First-principles data

compound  symmetry  system  theory  remark  result
GaAlSb2  P-4m2  Rh-for-Al substitution, alloy with ordered site occupancies  G0W0@r²SCAN + r²SCAN+rVV10 relaxation energies  spin-orbit coupling matters here, and is left out; less sure for a partly filled d or f shell; a lower state may be missing; not converged with the cell's size; not checked against measurements  transition level above valence band (0/-1) 0.77 eV
baddeleyite-type hafnium(IV) oxide  -  N-for-O substitution next to a N-for-O substitution, O sites: CN = 3 to Hf, d_avg = 2.08 Å, and CN = 3 to Hf, d_avg = 2.08 Å, M = 1 μB (q = +3), 2 μB (q = +2), metastable at q = +2  HISS  it has rearranged away from the named sites; this method missed its lab check  transition level above valence band (+3/+2) 2.84 eV; transition level below conduction band (+3/+2) 3.74 eV